Simulation summary

Within rVV10, V<sub>Se</sub><sup>0</sup> in ordered MoSSe<sub>0.5</sub>Te<sub>0.5</sub> (P-6m2, hexagonal) (36-atom simulation cell) is found to have a theoretical HOMO-LUMO energy gap ΔE<sub>HL</sub> of 0.000 eV. Within DFT (r2SCAN), Ga<sub>Mg</sub> in ilmenite-type MgTiO<sub>3</sub> (sublattice concentration 1/8) is found to have a lattice parameter a of 5.052 Å, a c-axis lattice parameter of 13.85 Å, a doped-site bond distance d<sub>avg</sub>, averaged over the 6 nearest neighbours of 2.025 Å and a ΔV<sub>atom</sub>/V<sub>atom</sub> of -0.304 %.